Calculated properties

ZrNb<sub>2</sub>C<sub>3</sub> in Immm, No. 71, neutral Zr vacancy (V<sub>Zr</sub>), vs. pure elements, 30 atoms/cell; hybrid DFT (HSE06) (remark: doubtful: it includes the strain energy of another functional's geometry); E<sub>form</sub> 6.54 eV
CoAl<sub>3</sub> (11-20) surface in P-3m1, No. 164, 8.4-Å-thick slab; DFT-PBEsol; surface formation energy 1.56 J/m2
Y<sub>4</sub>C<sub>2</sub>Te in P2<sub>1</sub>/m, No. 11, neutral C vacancy (V<sub>C</sub>), calculated in a cell of 28 atoms; hybrid DFT (HSE06); density of states within about 0.4 eV of the Fermi energy 0.447 states/eV per atom
TiTaC<sub>2</sub> in R-3m, No. 166; DFT (LDA); density of states within about 0.4 eV of the Fermi energy 0.281 states/eV per atom
CaO<sub>4</sub>Cl<sub>2</sub>, 2D slab; HISS; calculated widest DOS gap near the Fermi level E<sub>F</sub> 5.668 eV; calculated occupied-unoccupied gap 5.668 eV
CoB<sub>2</sub>O<sub>4</sub> in C2/c, No. 15; HISS (remark: not the ground state); calculated widest DOS gap near the Fermi level E<sub>F</sub> 5.523 eV; calculated occupied-unoccupied gap 5.523 eV; maximum local spin moment 2.725 μB
Cu2HgSiS3Te in Cm, Ge substituting for Si, 1 in 4; DFT-PBEsol; substitution energy E<sub>sub</sub> 0.63 eV
TiCoSi<sub>4</sub> (11-20) surface in R-3m, No. 166, 7.2-Å-thick slab; hybrid DFT (HSE06); workfunction 4.65 eV